DFT results

Calculations on BaSiB2O6 (P2_1/c, #14) with r2SCAN yield a computed min. direct gap of 5.93 eV.

With r2SCAN, we obtain for LuPaO4 (I4_1/amd, #141) a D_calc of 10.33 g/cc.

With r2SCAN, we obtain for Lu7Ni2Te2 (Imm2, #44) a D_calc of 9.90 g/cc, an E_compound − E_competing phases of -16 meV/atom, a cohesive energy (E_coh) of 4.72 eV/atom and a Fermi-level density of states of 0.68 per eV per atom.

With HSE06, we obtain for suredaite (PbSnS3) a computed energy gap of 1.74 eV. In the lab, it shows a band gap of 1.05 eV (orthorhombic).

Calculations on GeBr2Cl (C2/m) with r2SCAN+D4 yield a total magnetic moment per atom of 0.00 Bohr magnetons per atom.

With HSE06, we obtain for NaCuO2 (Cmcm) a computed min. direct gap of 2.88 eV.

Calculations on Zr6BeGa3 (Amm2) with r2SCAN yield a heat of formation of -0.46 eV/atom.

Calculations on CrTi2O5 (C2/c, #15) with r2SCAN yield a maximum local moment m_max of 2.34 μ_B, a saturation magnetisation μ_0M_s of 0.28 T and a magnitude of the spin polarisation of the Fermi-level density of states of 100 %.

With r2SCAN, we obtain for ordered Mg0.5Cd0.5Rh (Fm-3m, #225) a heat of formation of -0.28 eV/atom.

Calculations on Cs2MnCrCl6 (I4/mmm) with r2SCAN+U+rVV10 yield a heat of formation of -1.88 eV/atom.

Calculations on La2SbO2 (I4/mmm, #139) with PBE yield a D_calc of 6.16 g/cc, an E_compound − E_competing phases of -73 meV/atom, a cohesive energy (E_coh) of 6.18 eV/atom and a Fermi-level density of states of 0.18 per eV per atom.

Calculations on Hf2SbS5I (C2/m, #12) with HSE06 yield a computed min. direct gap of 1.70 eV.